1. SrAlSiN$_{3}$ (space group Pmc2$_{1}$, #26): r2SCAN net magnetic moment 0.0 μB per atom
2. Y$_{4}$NiRh$_{3}$ (space group Pmmm, #47): r2SCAN net magnetic moment 0.0 μB per atom
3. Mn$_{2}$FeB$_{2}$ (space group P4/mbm, #127): r2SCAN net magnetic moment 1.3 μB per atom
4. CuGa$_{2}$AsTe$_{2}$ (space group Cc, #9): HSE06 net magnetic moment 0.0 μB per atom